compound	case	theory	remark	Gibbs energy ΔG of transition state 2 (transfer of hydrogen) relative to the infinitely separated reactants at 25 °C [kJ/mol]
the aqueous cleavage of the In-O bond of InCl2(H2O)-OIn(OH)2(H2O) (a cluster model of In2O3) by H2O2 (keeping its O-O bond)	3 further explicit waters, etchant at 1 mol/L, a path on which the metal first binds the new group	ωB97M-V/SMD//B3LYP-D4	this method missed its lab check; in ωB97M-V/SMD it lies below a neighboring minimum, so is no barrier from that side; includes the metal's uptake of water; the metal may hold too few waters; forms with a further bridge, which can be much lower, were left out	-53.5